DFT results

Within r2SCAN ΔSCF on r2SCAN+rVV10 geometries, a surface Al atom (bonded to 6 O; 0.7 Å below the adsorbate-free surface's top heavy atom) beside reacted GeCl4 (split into Cl3Ge (on Al and O) and Cl (on Al)) on bare alpha-Al₂O₃ (0001) (coverage 0.73 × 10¹⁴ cm⁻²) (remark: its lab check passed, but had no case like this; its calibration, in a metal, may not carry over; other products may be lower) is found to have a core-level Al 2p3/2 binding energy (from the vacuum level of the adsorbate-free surface, calibrated to one measured line) of 78.76 eV. Within PBEsol ΔSCF on r2SCAN+rVV10 geometries, a surface Al atom (bonded to 3 N, and to C of the adsorbate; 0.1 Å below the adsorbate-free surface's top heavy atom) beside reacted SiMe4 (split into C3H9Si (on Al and N) and CH3 (on Al)) on bare AlN (10-10) substrate (coverage 1.08 × 10¹⁴ cm⁻²) (remark: its lab check passed, but had no case like this; its calibration, in a metal, may not carry over; other products may be lower) is found to have a core-level Al 2p3/2 binding energy (from the vacuum level of the adsorbate-free surface, calibrated to one measured line) of 78.13 eV. Within PBEsol ΔSCF on r2SCAN+rVV10 geometries, a surface Al atom (bonded to 6 Ni and 2 Al, and to Cl of the adsorbate; 0.2 Å above the adsorbate-free surface's top heavy atom; one of 4 alike) beside intact adsorbed MoCl5 on bare NiAl (110) substrate (coverage 1.08 × 10¹⁴ cm⁻²) (remark: its lab check passed, but had no case like this; may be in another magnetic state; its calibration, in a metal, may not carry over) is found to have a core-level Al 2p3/2 binding energy (from the Fermi level, calibrated to one measured line) of 72.43 eV. A surface Al atom (bonded to 6 Ru and 3 Al, and to 2 C and Cr of the adsorbate; 0.1 Å below the adsorbate-free surface's top heavy atom) beside reacted Cr(CO)6 (split into C5CrO5 (on Al and Ru) and CO (on Al and Ru)) on bare RuAl (110) substrate (coverage 1.00 × 10¹⁴ cm⁻²) was studied in r2SCAN ΔSCF on r2SCAN+rVV10 geometries (remark: its lab check passed, but had no case like this; its calibration, in a metal, may not carry over; other products may be lower), where its core-level Al 2p3/2 binding energy (from the Fermi level, calibrated to one measured line) equals 72.29 eV.